Simulation summary

Crystal; Space group; System; Method; Result; measured
PaNbO5; C2/m; -; r2SCAN meta-GGA; "mass per unit volume 5.92 g cm⁻³; formation energy with respect to competing phases 69 meV atom⁻¹; atomization energy per atom 7.17 eV/atom"; -
Zr4ScSi3; I4/mcm, tetragonal; -; r2SCAN meta-GGA; "mass per unit volume 5.34 g cm⁻³; atomization energy per atom 5.91 eV/atom; Fermi-level density of states 0.751 per eV per atom"; -
BaTl4Te7; C2, monoclinic; -; r2SCAN+rVV10; "mass per unit volume 7.01 g cm⁻³; formation energy with respect to competing phases 105 meV atom⁻¹; atomization energy per atom 2.87 eV/atom"; -
Pt5Mg5Sb; P3m1, trigonal; -; r2SCAN+rVV10; "mass per unit volume 10.98 g cm⁻³; formation energy with respect to competing phases 53 meV atom⁻¹; atomization energy per atom 4.66 eV/atom; Fermi-level density of states 0.32 per eV per atom"; -
NaCl-type ThSe; -; -; r2SCAN meta-GGA; "mass per unit volume 9.84 g cm⁻³; atomization energy per atom 5.95 eV/atom; Fermi-level density of states 0.72 per eV per atom"; density = 10.2 g/cm³ (NaCl type, X-ray density, X-ray diffraction)
TiN; P63/mmc; -; r2SCAN meta-GGA; "mass per unit volume 5.35 g cm⁻³; formation energy with respect to competing phases 70 meV atom⁻¹; atomization energy per atom 6.60 eV/atom; Fermi-level density of states 0.38 per eV per atom"; TiN (Fm-3m): density = 5.43 g/cm³ (theoretical density), cohesive energy = 305 kcal/mol, or 6.61 eV per atom
Na2ScIn3Te6; R-3m; -; r2SCAN+rVV10; "mass per unit volume 5.68 g cm⁻³; formation energy with respect to competing phases 19 meV atom⁻¹; atomization energy per atom 3.29 eV/atom; Fermi-level density of states 0.14 per eV per atom"; -
LaCuO2; P63/mmc; -; r2SCAN meta-GGA; "mass per unit volume 5.38 g cm⁻³; formation energy with respect to competing phases 19 meV atom⁻¹; atomization energy per atom 5.87 eV/atom"; -
HfGe; Pnma, orthorhombic; -; r2SCAN meta-GGA; "mass per unit volume 11.51 g cm⁻³; formation energy with respect to competing phases 2 meV atom⁻¹; atomization energy per atom 5.85 eV/atom; Fermi-level density of states 0.17 per eV per atom"; -
Sn6FeMn2Zn3N12; I-4, tetragonal; -; r2SCAN meta-GGA; "mass per unit volume 6.27 g cm⁻³; formation energy with respect to competing phases 87 meV atom⁻¹; atomization energy per atom 3.91 eV/atom; Fermi-level density of states 0.16 per eV per atom"; -
CuRhSi; Pnma, orthorhombic; -; GGA-PBEsol; "mass per unit volume 8.23 g cm⁻³; formation energy with respect to competing phases 110 meV atom⁻¹; Fermi-level density of states 0.21 per eV per atom"; -
Mg9Sr8Na7; P-3m1, trigonal; -; r2SCAN meta-GGA; "mass per unit volume 2.00 g cm⁻³; formation energy with respect to competing phases 28 meV atom⁻¹; atomization energy per atom 1.59 eV/atom; Fermi-level density of states 0.75 per eV per atom"; -
LiSiS; R-3m, rhombohedral; -; r2SCAN+D4; "mass per unit volume 2.01 g cm⁻³; formation energy with respect to competing phases 92 meV atom⁻¹"; -
CaLiN; Pnma, orthorhombic; ISPIN = 1; r2SCAN meta-GGA; "mass per unit volume 2.40 g cm⁻³; atomization energy per atom 3.57 eV/atom"; -
RbAg3Sc2Te5; Cmcm; -; r2SCAN meta-GGA; "mass per unit volume 5.84 g cm⁻³; formation energy with respect to competing phases 22 meV atom⁻¹; atomization energy per atom 3.51 eV/atom"; -
Ti3Ca2O8; C2/m, monoclinic; -; r2SCAN meta-GGA; "mass per unit volume 3.66 g cm⁻³; formation energy with respect to competing phases 8 meV atom⁻¹; atomization energy per atom 6.56 eV/atom"; -
ZnRu4Si3; P-4m2, tetragonal; -; r2SCAN meta-GGA; "mass per unit volume 9.19 g cm⁻³; formation energy with respect to competing phases 5 meV atom⁻¹; atomization energy per atom 5.63 eV/atom; Fermi-level density of states 0.36 per eV per atom"; -
MoBeO4; P-43m, cubic; -; r2SCAN meta-GGA; "mass per unit volume 4.52 g cm⁻³; atomization energy per atom 5.70 eV/atom"; -
TlAlSe3; Cc; -; r2SCAN+rVV10; "mass per unit volume 5.64 g cm⁻³; formation energy with respect to competing phases 100 meV atom⁻¹; atomization energy per atom 3.44 eV/atom"; -
BiIn2Te; P4/mmm, tetragonal; -; r2SCAN+rVV10; "mass per unit volume 7.89 g cm⁻³; formation energy with respect to competing phases 32 meV atom⁻¹; atomization energy per atom 2.79 eV/atom; Fermi-level density of states 0.36 per eV per atom"; -
full-Heusler TiFe2Ge; -; -; r2SCAN meta-GGA; "mass per unit volume 8.19 g cm⁻³; formation energy with respect to competing phases 97 meV atom⁻¹; atomization energy per atom 4.76 eV/atom"; -
CaV2O6; C2/m; -; r2SCAN meta-GGA; "mass per unit volume 3.27 g cm⁻³; formation energy with respect to competing phases 20 meV atom⁻¹; atomization energy per atom 5.96 eV/atom"; -
LiTc6Ir; P-6m2; -; r2SCAN meta-GGA; "mass per unit volume 11.80 g cm⁻³; atomization energy per atom 5.80 eV/atom; Fermi-level density of states 0.483 per eV per atom"; -
Na6Cd9TiSn2O18; C2; -; r2SCAN meta-GGA; "mass per unit volume 6.36 g cm⁻³; formation energy with respect to competing phases 22 meV atom⁻¹; atomization energy per atom 3.87 eV/atom"; -